Computed values

We ran r2SCAN-L on Ca2IrRhAl in No. 44 and found that its density of states N(E) averaged over approximately E_F ± 0.4 eV is 0.464 states/eV per atom. When the Mo_{i}^0 defect in TaMo3Se6Te2 in No. 1 (simulation box of 24 atoms) is calculated with vdW-DF-cx (remark: doubtful: the cells may differ in a second way, such as a distortion that only some of them made, so their differences needn't come from the stated change), the density of states N(E) averaged over approximately E_F ± 0.4 eV is 0.305 states/eV per atom. We ran r2SCAN on the Lu_{Sc} defect (next to 4 Cu, 7 Ga and 4 Sc) in Sc3Cu2Ga3 in No. 63 (substitution level 1/18) and found that its lattice parameter a is 4.123 Å, its lattice constant b is 9.888 Å, its unit cell dimension c is 13.63 Å, its ⟨d_NN⟩ (dopant site, 15-fold coordination) is 3.120 Å and its lattice volume change on a per-atom basis is 0.462 %. When the (001) surface of HfPtGe in Pnma (7.6 Å film) is calculated with r2SCAN, the γ_surf is 2.07 J/m².